We ran PBEsol on PbGe$_{3}$STe$_{2}$Se in Cm and found that its mean distance from Se to its 6 nearest neighbours is 2.956 Å and its mean distance from Te to its 6 nearest neighbours is 3.014 Å. When La$_{2}$YIn$_{3}$Se$_{6}$ in C2/m is calculated with HSE06, the mean distance from Se to its 6 nearest neighbours is 3.151 Å.